We ran PBE0-D3(BJ)//ωB97X-D3(BJ) on the gas-phase dissociative ionization e⁻ + TiPhCl3 → TiCl3 + Ph⁺ + 2 e⁻ (remark: not checked against measurements) and found that its thermochemical reaction threshold ΔE(0 K) is 10.82 eV.

We ran B2GP-PLYP-D3(BJ)//ωB97X-D3(BJ) on the gas-phase ion-pair formation e⁻ + Mo(MeCp)(CO)2 → Mo(CO)2⁺ + MeCp⁻ + e⁻ (remark: not checked against measurements) and found that its thermochemical reaction threshold ΔE(0 K) is 10.08 eV.

When the gas-phase dissociative ionization e⁻ + GaMe2F → GaMeF⁺ + CH3 + 2 e⁻ is calculated with PBE0-D3(BJ)//ωB97X-D3(BJ) (remark: not checked against measurements), the thermochemical reaction threshold ΔE(0 K) is 10.41 eV.

When the gas-phase dissociative electron attachment e⁻ + SnCpCl3 → SnCpCl2⁻ (rearranged) + Cl is calculated with B2GP-PLYP-D3(BJ)//ωB97X-D3(BJ) (remark: not checked against measurements), the thermochemical reaction threshold ΔE(0 K) is -0.21 eV.

We ran ωB97M-V//ωB97X-D3(BJ) on the H-loss channel forming Se(SH)⁻ in DEA to gaseous SeH(SH) (remark: not checked against measurements) and found that its thermochemical reaction threshold ΔE(0 K) is 0.91 eV.

We ran CCSD(T)//ωB97X-D3(BJ) on the gas-phase ion-pair process e⁻ + WF3(NH2) → WF3⁺ + NH2⁻ + e⁻ (remark: not checked against measurements; a ground state's spin is unsure) and found that its thermochemical reaction threshold ΔE(0 K) is 11.60 eV.

We ran r²SCAN-D4//ωB97X-D3(BJ) on the gas-phase dissociative electron attachment e⁻ + Zr(OMe) → Zr + OCH3⁻ (remark: not checked against measurements; an atom's spin-orbit lowering may be too small) and found that its thermochemical reaction threshold ΔE(0 K) is 3.31 eV.

We ran CCSD(T)//ωB97X-D3(BJ) on the gas-phase dissociative electron attachment e⁻ + TeCl(NMe2) → TeCl⁻ + NMe2 (remark: not checked against measurements) and found that its thermochemical reaction threshold ΔE(0 K) is -0.29 eV.

When the gas-phase ion-pair formation e⁻ + TiFCl3 → TiCl3⁺ + F⁻ + e⁻ is calculated with r²SCAN-D4//ωB97X-D3(BJ) (remark: not checked against measurements), the thermochemical reaction threshold ΔE(0 K) is 11.15 eV.

We ran B2GP-PLYP-D3(BJ)//ωB97X-D3(BJ) on the gas-phase dissociative ionization e⁻ + Co(allyl)(CO)2 → Co(CO)2⁺ + allyl + 2 e⁻ (remark: not checked against measurements) and found that its thermochemical reaction threshold ΔE(0 K) is 10.65 eV.

When the electron-attachment-induced cleavage of vapor-phase PbH4 into neutral PbH3 and the atomic hydrogen anion is calculated with CCSD(T)//ωB97X-D3(BJ) (remark: not checked against measurements), the thermochemical reaction threshold ΔE(0 K) is 2.12 eV.

When the gas-phase dissociative ionization e⁻ + Ge(OH)(hfac) → Ge(OH)⁺ + hfac + 2 e⁻ (hfac: hexafluoroacetylacetonato) is calculated with B2GP-PLYP-D3(BJ)//ωB97X-D3(BJ) (remark: not checked against measurements), the thermochemical reaction threshold ΔE(0 K) is 11.24 eV.

When the electron-attachment-induced cleavage of vapor-phase ZnHF into neutral ZnH and the atomic fluorine anion is calculated with r²SCAN-D4//ωB97X-D3(BJ) (remark: not checked against measurements), the thermochemical reaction threshold ΔE(0 K) is 2.15 eV.

We ran r²SCAN-D4//ωB97X-D3(BJ) on the gas-phase ion-pair formation e⁻ + NbFCl3 → NbFCl2⁺ + Cl⁻ + e⁻ (remark: not checked against measurements) and found that its thermochemical reaction threshold ΔE(0 K) is 8.66 eV.

When the gas-phase electron-impact dissociative ionization e + PH2F → PH2⁺ + F + 2e is calculated with r²SCAN-D4//ωB97X-D3(BJ) (remark: not checked against measurements), the thermochemical reaction threshold ΔE(0 K) is 14.76 eV.

When the gas-phase dissociative electron attachment e⁻ + CH3CHFCH3 → CH3CFCH3 + H⁻ (parent molecule: 2-fluoropropane) is calculated with PBE0-D3(BJ)//ωB97X-D3(BJ) (remark: not checked against measurements), the thermochemical reaction threshold ΔE(0 K) is 3.34 eV.

When the capture of a free electron by vapor-phase RuF(CO)3 with dissociation to RuF(CO)2⁻ + CO is calculated with r²SCAN-D4//ωB97X-D3(BJ) (remark: not checked against measurements), the thermochemical reaction threshold ΔE(0 K) is -1.38 eV.

When the gas-phase dissociative electron attachment e⁻ + SnH(NH2)3 → SnH(NH2)2⁻ + NH2 is calculated with ωB97M-V//ωB97X-D3(BJ) (remark: not checked against measurements), the thermochemical reaction threshold ΔE(0 K) is 1.29 eV.

We ran B2GP-PLYP-D3(BJ)//ωB97X-D3(BJ) on electron ionization of gaseous SeI with loss of a neutral iodine atom to leave Se⁺ + 2e⁻ (remark: not checked against measurements) and found that its thermochemical reaction threshold ΔE(0 K) is 11.56 eV.

We ran B2GP-PLYP-D3(BJ)//ωB97X-D3(BJ) on the gas-phase dissociative ionization e⁻ + GaPhCl2 → GaPhCl⁺ + Cl + 2 e⁻ (remark: not checked against measurements) and found that its thermochemical reaction threshold ΔE(0 K) is 11.14 eV.

We ran ωB97M-V//ωB97X-D3(BJ) on the gas-phase dissociative ionization e⁻ + MeCH=NH → HCNH + CH3⁺ + 2 e⁻ (parent molecule: ethanimine) and found that its thermochemical reaction threshold ΔE(0 K) is 13.58 eV.

We ran PBE0-D3(BJ)//ωB97X-D3(BJ) on the I-loss channel forming SnFI2⁻ in DEA to gaseous SnFI3 (remark: not checked against measurements) and found that its thermochemical reaction threshold ΔE(0 K) is -1.53 eV.

We ran r²SCAN-D4//ωB97X-D3(BJ) on the gas-phase dissociative electron attachment e⁻ + i-C3F7OCH3 → (CF3)2CFOCH2 + H⁻ (parent molecule: heptafluoroisopropyl methyl ether) (remark: not checked against measurements) and found that its thermochemical reaction threshold ΔE(0 K) is 3.35 eV.

We ran ωB97M-V//ωB97X-D3(BJ) on the GeH3 + Cl⁺ + 2e⁻ channel in the electron ionization of gas-phase GeH3Cl (remark: not checked against measurements) and found that its thermochemical reaction threshold ΔE(0 K) is 17.08 eV.

We ran r²SCAN-D4//ωB97X-D3(BJ) on the gas-phase dissociative electron attachment e⁻ + ScCl2(NEtMe) → ScCl2⁻ + NEtMe (remark: not checked against measurements) and found that its thermochemical reaction threshold ΔE(0 K) is 2.34 eV.

We ran PBE0-D3(BJ)//ωB97X-D3(BJ) on the gas-phase dissociative ionization e⁻ + Nb(NtBu)H3 → NbH3 + NtBu⁺ (rearranged) + 2 e⁻ (remark: not checked against measurements; the double hybrid and the other functionals disagree; a structure keeps a stray imaginary mode) and found that its thermochemical reaction threshold ΔE(0 K) is 11.70 eV.

When the gas-phase dissociative ionization e⁻ + TiCl3(NHtBu) → TiCl3 + NHtBu⁺ (rearranged) + 2 e⁻ is calculated with PBE0-D3(BJ)//ωB97X-D3(BJ) (remark: not checked against measurements), the thermochemical reaction threshold ΔE(0 K) is 8.19 eV.

When the dipolar dissociation (DD) channel e⁻ + GeCl(OH)3 → Cl⁻ + [Ge(OH)3]⁺ + e⁻ (gas phase) is calculated with r²SCAN-D4//ωB97X-D3(BJ) (remark: not checked against measurements), the thermochemical reaction threshold ΔE(0 K) is 8.25 eV.

We ran ωB97M-V//ωB97X-D3(BJ) on the gas-phase dissociative ionization e⁻ + Ir(C5Me5) → Ir + C5Me5⁺ + 2 e⁻ (remark: not checked against measurements; includes a large, rough spin-orbit shift; a ground state's spin is unsure) and found that its thermochemical reaction threshold ΔE(0 K) is 9.81 eV.

When the gas-phase dissociative electron attachment e⁻ + AsMe2(SMe) → AsMe(SMe)⁻ + CH3 is calculated with B2GP-PLYP-D3(BJ)//ωB97X-D3(BJ) (remark: not checked against measurements), the thermochemical reaction threshold ΔE(0 K) is 1.40 eV.

We ran PBE0-D3(BJ)//ωB97X-D3(BJ) on the Cl-loss channel forming Rh(CO)2⁻ in DEA to gaseous RhCl(CO)2 (remark: not checked against measurements) and found that its thermochemical reaction threshold ΔE(0 K) is 1.66 eV.

We ran PBE0-D3(BJ)//ωB97X-D3(BJ) on the gas-phase dissociative electron attachment e⁻ + RuCl2Br → RuCl2 + Br⁻ (remark: not checked against measurements) and found that its thermochemical reaction threshold ΔE(0 K) is -1.27 eV.